Simulation summary

formula  case  method  remark  result
a Si dangling bond (backed by three Si) with added H near the interface of HfO2 on Si(001)  0.6 Å into the Si from interface 1, the upper (001) face of Si against HfO2  HSE06  one site in one model; a nearby site is lower; a lower state of another sort isn't counted; a lower structure may be missing; this method missed its lab check  energy released on trapping interstitial hydrogen from 7.9 Å inside the silicon (positive if bound, Fermi energy at the silicon valence band top) 1.80 eV
zinc and tungsten co-doped ZrO2, monoclinic P21/c polymorph, 3.12% and 3.12% of cation sites respectively  no applied stress, one SQS realization with cell contents Zr30ZnWO64  r2SCAN+rVV10  -  effective CN of O 3.4; mean bond length of oxygen atoms 2.131 Å
N(CH3)3 adsorbed on Co(0001)  -  RPBE//rev-vdW-DF2  the same calculation in rev-vdW-DF2 missed its lab check  ΔE_ads (negative for stable adsorption) 0.08 eV; ΔE_form with CH4, NH3 and H2 gases as the energy reference 3.24 eV
bare (110) face of RuAl  F atom (bonded to Ta; F-Ta 1.88 Å) of intact adsorbed TaF5, adsorption density 1.00 nm⁻²  r2SCAN on r2SCAN+rVV10 geometries  -  Bader charge on F in the ground state -0.62 e
gas-phase abstraction Rh(acac)3 + H → Rh(CH3C(O)CHC(CH2)O)(acac)2 + H2  acac: acetylacetonate  transition-state theory with Eckart tunneling on PW6B95-D3(BJ)//ωB97X-D3(BJ)  not checked against measurements  log₁₀ of the second-order rate constant (cm³ molecule⁻¹ s⁻¹) in the infinite-pressure limit at 100 °C -12.8; log₁₀ of the second-order rate constant (cm³ molecule⁻¹ s⁻¹) in the infinite-pressure limit at 200 °C -12.3; log₁₀ of the second-order rate constant (cm³ molecule⁻¹ s⁻¹) in the infinite-pressure limit at 300 °C -11.9; log₁₀ of the second-order rate constant (cm³ molecule⁻¹ s⁻¹) in the infinite-pressure limit at 400 °C -11.6
low quartz (SiO2)  Se substitutional on O, charge +1, spin 1/2, about C1 symmetry, nucleus: O with 2 Si at 1.60 to 1.63 Å, 2.96 Å from the atom with the most spin  DD-PBE0 on HSE06 geometries  -  ¹⁷O A_iso -6.11 MHz; axial component of the ¹⁷O hyperfine tensor, (A∥ − A_iso)/2 -3.40 MHz; ¹⁷O quadrupole coupling constant -5.18 MHz; net spin within the atom's Voronoi cell 0.020 electrons
Ga_Al near the a-Al2O3/a-InGaZn4O7 interface  z = 2.0 Å into a-Al2O3 (z = 0 at interface 1), bonding neighbors: 4 O  HISS  one site in one model; shallow levels aren't counted  stable charge q between the valence and conduction band edges of a-InGaZn4O7 0.00 e
zinc-blende Ge0.5Si0.5  Al substitutional on Ge  DD-RSH-CAM + a hydrogenic model with r2SCAN's band mass  this method missed its lab check  (0/-1) thermodynamic transition level above the valence band edge 0.03 eV; (0/-1) thermodynamic transition level below the conduction band edge 0.98 eV
NO adsorbed on Ir(111), with a quarter layer of O in fcc hollows (2×2)  coverage 0.98 per nm², intact  r2SCAN+rVV10  -  surface distortion energy 0.39 eV; adsorbate distortion energy 0.00 eV; interaction energy between the distorted adsorbate and distorted surface -2.64 eV; ΔEc,nl on adsorption (nonlocal dispersion term) -0.18 eV; change in zero-point energy upon adsorption 0.09 eV; ω_max of the adsorbate (harmonic) 1909 1/cm
polar orthorhombic (Pca21) ZrO2 with La on 3.12% of the cation sites and F on 1.56% of the anion sites  stress-free, one quasi-random Zr31LaO63F cell, uniform polarization reversal with oxygen crossing the cation planes, through Pbcm  r2SCAN+rVV10  this method missed its lab check; real films switch at far lower fields  intrinsic coercive field from the maximum slope of the switching path, forward 13.3 MV/cm; intrinsic coercive field for backward switching, from the steepest slope of the energy path 13.3 MV/cm
the gas-phase reaction TaBr5 + SiH4 → TaHBr4 + SiH3Br  -  PBE0-D3(BJ)  not checked against measurements  one-step enthalpic barrier at 298 K, measured from the isolated reactants 59.9 kJ/mol; entropy of activation at 298 K and 1 bar (elementary step, from separated reactants) -138 J/(mol K)
reaction of H2SO4 with Hf(OH)3(OHf(OH)3) in aqueous solution to form S(O)2(OH)(OHf(OH)3) and Hf(OH)4  non-ionized species at 1 mol·L⁻¹ in pure water, solvent not modeled explicitly  DLPNO-CCSD(T)/CBS//B3LYP-D4 plus ωB97M-V/SMD solvation  checked against only a few measurements  reaction Gibbs energy ΔrG at 25 °C -21.7 kJ/mol
bare Ru(0001) versus amorphous SiO2 with 4.1 OH per nm²  initial uptake of (2,4-dimethylpentadienyl)(ethylcyclopentadienyl)ruthenium after the inhibitor butanal (100 Pa; a full layer wherever it stays), precursor at 10 Pa  transition-state theory on optB88-vdW//r2SCAN+rVV10 (no better than guessing on published processes)  r2SCAN+rVV10 missed its lab check on sticking probabilities; first steps on ideal surfaces, not a film's selectivity; one patch of a glass that a learned potential made; the limits are for a further step that takes 1 s or no time; the slab has a lower form; this approach missed its lab check on selectivity; uptake on Ru(0001) may be too high; uptake on SiO2 is rough  lower bound on the uptake rate on Ru(0001) relative to that on SiO2 at 150 °C, as log10 -10.1; upper limit of the log10 uptake-rate ratio Ru(0001)/SiO2 at 150 °C -5.8
amorphous In-Ga-Zn oxide (In:Ga:Zn = 5:1:6)  Zn atom (bonded to 4 O; 2.93 Å from the defect) at interstitial H (charge -1; as H on metal; nearest metals Ga at 1.6 Å, Ga at 2.4 Å, Zn at 2.4 Å, Zn at 2.9 Å and In at 3.2 Å)  r2SCAN  not checked against measurements; a learned potential made the glass; usually not the lowest form at this charge; without the cell's charged background, about 0.2 eV higher per unit of positive charge; with the core hole its sign may differ  Zn 1s BE shift (initial state only) vs. mean Zn BE of the defect-free film 0.05 eV; initial-state Zn 1s core-level binding energy shift relative to the same atom in the defect-free structure 0.08 eV
InAs  Sb substitutional on As, charge state 0, defect concentration 1×10²⁰ cm⁻³, T = 300 K, within the RTA  HSE06 (partly with r2SCAN force constants) + T-matrix and Boltzmann transport  the same calculation in r2SCAN missed its lab check  frequency at which the cumulative κL reaches 50% of its total 1.1 THz; mean free path below which phonons carry 50% of the heat 430 nm
gas-phase dissociative electron attachment e⁻ + TeMe(SH) → Te(SH)⁻ + CH3  -  ωB97M-V//ωB97X-D3(BJ)  not checked against measurements  reaction threshold energy from thermochemistry at 0 K 0.17 eV